- Ba6NiPd2 (C2/m): r²SCAN+rVV10 single-layer thickness (outermost atoms, center to center) 3.36 Å, layer-to-layer distance in the crystal 7.34 Å, shortest interlayer contact 4.71 Å
- Nb2PdSe2S4 (C2/m): r²SCAN+rVV10 single-layer thickness (outermost atoms, center to center) 3.54 Å, layer-to-layer distance in the crystal 5.98 Å, shortest interlayer contact 3.47 Å
- LiGeSbF6 (P3): r²SCAN+rVV10 single-layer thickness (outermost atoms, center to center) 3.23 Å, monolayer strain on release from the crystal 0.4 %, layer-to-layer distance in the crystal 4.54 Å, shortest interlayer contact 2.94 Å
- HfCuBi (Pmma): r²SCAN+rVV10 single-layer thickness (outermost atoms, center to center) 6.68 Å, monolayer strain on release from the crystal 0.0 %, layer-to-layer distance in the crystal 10.00 Å, shortest interlayer contact 3.90 Å
- Ca4AgN (Cmcm): r²SCAN+rVV10 single-layer thickness (outermost atoms, center to center) 6.67 Å, layer-to-layer distance in the crystal 9.50 Å, shortest interlayer contact 3.71 Å
- Mn2AsTe2 (R-3m): r²SCAN+rVV10 single-layer thickness (outermost atoms, center to center) 6.28 Å, monolayer strain on release from the crystal -2.0 %, layer-to-layer distance in the crystal 9.15 Å, shortest interlayer contact 3.78 Å
- As2SeS2 (P21/c): r²SCAN+rVV10 single-layer thickness (outermost atoms, center to center) 3.46 Å, layer-to-layer distance in the crystal 4.28 Å, shortest interlayer contact 3.45 Å
- CaPS4 (P-1): r²SCAN+rVV10 single-layer thickness (outermost atoms, center to center) 4.39 Å, layer-to-layer distance in the crystal 5.88 Å, shortest interlayer contact 3.35 Å
- NaCrP2Se6 (C2): r²SCAN+rVV10 single-layer thickness (outermost atoms, center to center) 3.41 Å, layer-to-layer distance in the crystal 6.77 Å, shortest interlayer contact 3.85 Å
- NiTiTe2 (Pmna): r²SCAN+rVV10 single-layer thickness (outermost atoms, center to center) 4.55 Å, layer-to-layer distance in the crystal 7.28 Å, shortest interlayer contact 3.96 Å
- C10H8Cl2Cu2N2 (P21/c): r²SCAN+rVV10 single-layer thickness (outermost atoms, center to center) 4.66 Å, layer-to-layer distance in the crystal 5.60 Å, shortest interlayer contact 2.63 Å
- Ba2CuGe (R3m): r²SCAN+rVV10 single-layer thickness (outermost atoms, center to center) 4.12 Å, monolayer strain on release from the crystal 0.3 %, layer-to-layer distance in the crystal 8.74 Å, shortest interlayer contact 5.24 Å
- ordered SnSe1.5S0.5 (Pm): r²SCAN+rVV10 single-layer thickness (outermost atoms, center to center) 3.19 Å, monolayer strain on release from the crystal -0.2 %, layer-to-layer distance in the crystal 6.18 Å, shortest interlayer contact 3.71 Å
- C4H2N5NaO (P21/c): r²SCAN+rVV10 single-layer thickness (outermost atoms, center to center) 9.45 Å, layer-to-layer distance in the crystal 10.16 Å, shortest interlayer contact 1.82 Å
- LaI2F (P63/mmc): r²SCAN+rVV10 single-layer thickness (outermost atoms, center to center) 4.45 Å, monolayer strain on release from the crystal 0.0 %, layer-to-layer distance in the crystal 7.85 Å, shortest interlayer contact 4.20 Å
- Al2P4S13 (P-1): r²SCAN+rVV10 single-layer thickness (outermost atoms, center to center) 3.13 Å, layer-to-layer distance in the crystal 5.77 Å, shortest interlayer contact 3.44 Å
- ordered CaI0.5Br1.5 (R-3m): r²SCAN+rVV10 single-layer thickness (outermost atoms, center to center) 3.80 Å, monolayer strain on release from the crystal -0.2 %, layer-to-layer distance in the crystal 6.54 Å, shortest interlayer contact 4.01 Å
- Co(C10H8N2)(C2O4) (C2): r²SCAN+rVV10 single-layer thickness (outermost atoms, center to center) 4.15 Å, layer-to-layer distance in the crystal 5.39 Å, shortest interlayer contact 2.25 Å
- Y2GeCl2 (P-3m1): r²SCAN+rVV10 single-layer thickness (outermost atoms, center to center) 6.35 Å, monolayer strain on release from the crystal -0.3 %, layer-to-layer distance in the crystal 9.14 Å, shortest interlayer contact 3.67 Å
- RhPoBr (C2/m): r²SCAN+rVV10 single-layer thickness (outermost atoms, center to center) 2.96 Å, layer-to-layer distance in the crystal 5.92 Å, shortest interlayer contact 3.77 Å
- vanadium ditelluride (VTe2) (C2/m): r²SCAN+rVV10 single-layer thickness (outermost atoms, center to center) 3.42 Å, layer-to-layer distance in the crystal 6.49 Å, shortest interlayer contact 3.82 Å
- Ta2CTeS (P3m1): r²SCAN+rVV10 single-layer thickness (outermost atoms, center to center) 5.92 Å, monolayer strain on release from the crystal 0.0 %, layer-to-layer distance in the crystal 9.15 Å, shortest interlayer contact 3.75 Å
- titanium tetrafluoride (TiF4) (I4/mmm): r²SCAN+rVV10 single-layer thickness (outermost atoms, center to center) 3.54 Å, monolayer strain on release from the crystal 0.0 %, layer-to-layer distance in the crystal 3.92 Å, shortest interlayer contact 2.76 Å
- niobium disulphide (NbS2) (P63mc): r²SCAN+rVV10 single-layer thickness (outermost atoms, center to center) 3.12 Å, monolayer strain on release from the crystal 0.0 %, layer-to-layer distance in the crystal 6.09 Å, shortest interlayer contact 3.51 Å
- aluminum monoselenide (AlSe) (P-6m2): r²SCAN+rVV10 single-layer thickness (outermost atoms, center to center) 4.87 Å, monolayer strain on release from the crystal 0.0 %, layer-to-layer distance in the crystal 8.22 Å, shortest interlayer contact 3.99 Å
- GeAsS (Pnna): r²SCAN+rVV10 single-layer thickness (outermost atoms, center to center) 3.03 Å, monolayer strain on release from the crystal -0.4 %, layer-to-layer distance in the crystal 5.82 Å, shortest interlayer contact 3.51 Å
- Ba8Pd3Cu (R-3m): r²SCAN+rVV10 single-layer thickness (outermost atoms, center to center) 3.35 Å, monolayer strain on release from the crystal 0.2 %, layer-to-layer distance in the crystal 7.26 Å, shortest interlayer contact 4.63 Å
- TlCu(SO4)(OH) (P21/m): r²SCAN+rVV10 single-layer thickness (outermost atoms, center to center) 6.86 Å, layer-to-layer distance in the crystal 8.73 Å, shortest interlayer contact 3.07 Å
- NaAgCl4 (P21/c): r²SCAN+rVV10 single-layer thickness (outermost atoms, center to center) 3.02 Å, layer-to-layer distance in the crystal 5.41 Å, shortest interlayer contact 3.41 Å
- Ba3Au (Cmcm): r²SCAN+rVV10 single-layer thickness (outermost atoms, center to center) 4.52 Å, layer-to-layer distance in the crystal 7.34 Å, shortest interlayer contact 4.51 Å
- PuHIBr (R3m): r²SCAN+rVV10 single-layer thickness (outermost atoms, center to center) 4.09 Å, layer-to-layer distance in the crystal 7.37 Å, shortest interlayer contact 4.02 Å
- Ce2SeCl2F2 (R-3m): r²SCAN+rVV10 single-layer thickness (outermost atoms, center to center) 7.60 Å, monolayer strain on release from the crystal 0.0 %, layer-to-layer distance in the crystal 10.36 Å, shortest interlayer contact 3.67 Å